* Ta4CoSi(211) (I422, tetragonal), non-spin-polarized: r2SCAN meta-GGA surface formation energy 2.80 J/m2
* beryllium carbonate (Ama2, orthorhombic): PBE0 volume per atom 10.4 A^3/atom